amorphous HfO2 with 6.7 F per nm², (cyclopentadienyl)tris(dimethylamido)hafnium adsorbed, 1.19 nm² cell by HSE06-D3(BJ)//r2SCAN+rVV10 (remark: not checked against measurements; one patch of a glass that a learned potential made; the slab has a lower form) → energy change on adsorption of the intact molecule (negative if bound) -2.43 eV
TiN(111):F (one F in each N site of the next layer to grow), MoOCl4 adsorbed, 0.93 nm² cell by optB88-vdW//r2SCAN+rVV10 (remark: not checked against measurements; includes a rearrangement of the surface) → energy change on adsorption of the intact molecule (negative if bound) -0.90 eV